Computed values

Calculations on a single W adatom on W(110) with Bi in a quarter of its top layer with r²SCAN+rVV10 (remark: this method missed its lab check on metal adatoms; the adatom is metastable, as it's lower once it enters or rearranges the surface; the added element's arrangement is assumed) yield an energy of adsorption from the free atom (negative for stable adsorption) of -5.583 eV.
With HSE06 on r²SCAN geometries, we obtain for a Ga atom (bonded to 4 O at 1.80 to 1.94 Å) in low-density a-InGaZnO$_{4}$ (ρ = 5.53 g/cm³) (sample 2, generated by quenching, no defect introduced) (remark: such values missed their lab check; a learned potential made the glass; the sign means little, as η is near 1) a ⁷¹Ga quadrupolar coupling constant C_Q of -22.3 MHz.
Calculations on a 4-atom In cluster on Si(100)-(2×1), with one H on each dimer atom (lowest flat-lying form) with r²SCAN+rVV10 (remark: the flat form isn't level) yield a min. d(In–In), intracluster of 2.96 angstrom, a d$_{min}$(H_surf) of 2.16 angstrom, a net Bader charge of the cluster of 0.99 e, a net spin magnetization of the cluster by Hirshfeld partitioning of 0.0 μB and an adhesion energy relative to the free cluster frozen in its supported geometry (positive = bound) of 2.02 eV.
With r²SCAN+rVV10//rev-vdW-DF2, we obtain for CH$_{3}$NHCCH* on Al/Co-terminated CoAl(110) (remark: the same calculation in rev-vdW-DF2 missed its lab check; the slab's lower magnetic state isn't used) an adsorption energy E$_{ads}$ (negative = bound) of -3.71 eV and a formation energy relative to CH$_{4}$(g), NH$_{3}$(g) and H$_{2}$(g) of 2.87 eV.
With r²SCAN+rVV10, we obtain for the reaction O-TaCl4* + GeH4 → O-TaHCl3* + GeH3Cl (ligand swap with a co-reactant; following O-H* + TaCl5 → O-TaCl4* + HCl; the grafted Ta is bonded to one O and one OH of the surface) on α-cristobalite SiO$_{2}$(101) terminated by 4.9 non-geminal single silanol groups per nm² (in-plane supercell area 1.63 nm²) (remark: not checked against measurements) an E$_{ads}$ of the unreacted molecule (negative = bound) of -0.27 eV, an energy of reaction between isolated reactants and isolated products of 0.96 eV, an E(separated products, best site found) − E(separated reactants) of 0.77 eV, an energy of reaction from isolated reactants to adsorbed products, before any product desorbs of 0.50 eV and an E$_{des}$ of the gaseous product of 0.47 eV.
With spin-polarized r²SCAN+rVV10 on geometries relaxed without spin, we obtain for a tetragonal P4mm KNbO$_{3}$(001) slab between two Ni-terminated NiAl(001) contacts held at the same potential (17 cation planes with KO outermost, NiAl (structure type CsCl) strained to the film's in-plane cell, sharp-interface monodomain model) (remark: the same calculation in r2SCAN+rVV10 missed its lab check; a band edge is near the Fermi level in r2SCAN+rVV10, so carriers may spill into the film; includes any change in the interface's bonding) a Φ$_{n}$(P away from electrode) − Φ$_{n}$(P toward electrode) of 0.87 eV.
Calculations on the gas-phase reaction Cl2 → 2 Cl with r²SCAN-D4//PBE0-D3(BJ) (remark: not checked against measurements) yield a ΔH$_{rxn}$ at 298 K of 242.1 kJ mol⁻¹.
Calculations on thermal ALD of MoSi$_{2}$ on the Si-terminated (112) face of MoSi$_{2}$ in its tetragonal structure (MoBr$_{4}$ pulse then SiH$_{2}$I$_{2}$ pulse) (doses: 10 Pa for 2 s then 100 Pa for 10 s, with 5 s purges) with a mean-field microkinetic model on optB88-vdW//rev-vdW-DF2 (worse than guessing on published processes) (remark: this model missed its lab check; growth from the precursor alone may be false; some by-products' volatility is assumed; no growth of MoSi2, with solid MoBr2 favoured; that may be false, as this functional puts deposition too far uphill; not yet steady) yield a net growth per cycle of molybdenum at a deposition temperature of 200 °C of 0.00 atoms/nm² and a net growth per cycle of silicon at a deposition temperature of 200 °C of 0.00 atoms/nm².
Calculations on vacancy-mediated Cu diffusion in zirconium carbide (ZrC) in Fm$\bar{3}$m (substitutional on the C site, paired with a C vacancy, chemical potentials limited by the elemental phases or spontaneous vacancy formation, competing compounds neglected) with optB86b-vdW on r²SCAN geometries (remark: the same calculation in r2SCAN missed its lab check; diffusion in real samples may be far faster) yield a Q with thermal equilibrium vacancies (Zr-rich limit) of 2.94 eV and a Q with thermal equilibrium vacancies (C-rich limit) of 4.13 eV.
With scalar-relativistic r²SCAN, we obtain for an isolated Fe⁰–Pb⁰ atom pair (most stable electronic state found within the spin-unrestricted approach) a S² expectation value at an internuclear distance of 0.8 Å of 2.01, a S² expectation value at an internuclear distance of 0.9 Å of 2.02, a S² expectation value at an internuclear distance of 1 Å of 2.02, a S² expectation value at an internuclear distance of 1.1 Å of 6.01, a S² expectation value at an internuclear distance of 1.2 Å of 2.61 and a S² expectation value at an internuclear distance of 1.3 Å of 0.61.
With r2SCAN, we obtain for $\mathrm{Mg_{i}}$ in cubic CeO$_{2}$ (remark: a lower state may be missing) a number of unpaired spins in charge state +2 of 0.0 and a number of unpaired spins in charge state +1 of 1.
With ωB97X-D3(BJ), we obtain for gaseous Mo(iPr)F5⁻ (doublet, anion of: pentafluoro(isopropyl)molybdenum) a minimum F atomic spin population (Hirshfeld) of -0.01 and a highest Hirshfeld-partitioned spin population at a single F center of 0.06.
With r²SCAN+rVV10, we obtain for the reaction Si-O + H2O → Si-OH + H-O of one molecule with one Si-O bond in OSG (SiCOH) with one methyl group per Si atom (modeled as Si$_{22}$C$_{22}$O$_{33}$H$_{66}$) (at one 1.62 Å bond picked as typical, with the attacked Si bonded to 3 O and 1 C, and the leaving O to 2 Si at an angle of 168° to the bond, before the molecule comes) (remark: the glass is a bond-switching model) a Bader charge on the attacked Si atom of 3.17 e and a Bader charge of the leaving oxygen of -1.66 e.
With ωB97M-V//ωB97X-D3(BJ), we obtain for TaCl(g) + e⁻ → Ta⁻(g) + Cl(g) (remark: not checked against measurements; includes a large, rough spin-orbit shift; a ground state's spin is unsure; an atom's spin-orbit lowering may be too small) a thermodynamic energy threshold E$_{thr}$ at 0 K of 4.50 eV.
With ωB97M-V//r²SCAN+rVV10, we obtain for a full inhibitor layer of (tert-butyl)(dimethylamino)dimethylsilane (bound by SiMe2(tBu)(NMe2) + H* → SiC6H15* + C2H7N) on amorphous Al$_{2}$O$_{3}$ with 7.2×10¹⁴ OH/cm² (1.11 nm² surface unit cell, packing density 1.8 molecules/nm²) (remark: r2SCAN+rVV10 missed its lab check on layers' densities and losses; one patch of a glass that a learned potential made; the slab has a lower form; this layer may not form) an average reaction energy per molecule of -1.30 eV and a ΔE$_{rxn}$ for re-adsorbing the most weakly bound molecule of -1.29 eV.
Calculations on the reaction Hf(NMe2)4 → Hf(NMe2)3* + NMe2* (Hf(NMe2)4 = tetrakis(dimethylamido)hafnium) at a full inhibitor layer of iodoethane (bound by EtI → C2H5* + I*; 2.7 per nm²) on pristine Cu(111) (in-plane cell area 1.48 nm²) with optB88-vdW//r²SCAN+rVV10 (remark: not checked against measurements; the inhibitors move aside, over an unknown barrier) yield an E(adsorbed products) − E(separated reactants) of -0.06 eV.